a pyrite-type platinum pernitride(100) slab was studied in r2SCAN+rVV10, where its work function equals 4.92 eV.
Pb$_2$Bi$_2$Po$_2$S$_3$ (space group P$\bar{3}$m1, No. 164) was studied in r2SCAN+rVV10, where its average volume per atom equals 30.0 Å^3/atom.